{"formula": "Cu", "sg": "Fm-3m, No. 225", "case": "pair of substitutional Ni and S atoms on the Cu sublattice, 108-atom host supercell", "xc": "RPBE on rescaled r2SCAN geometries", "remark": "not checked against measurements; only an order of magnitude, with no vibrational entropy", "log10 of the equilibrium pairing constant (the pairs' concentration over the product of the lone atoms', all per host atom, in dilute solution at 100 °C)": 2.7, "log10 of the equilibrium pairing constant (the pairs' concentration over the product of the lone atoms', all per host atom, in dilute solution at 400 °C)": 2.1}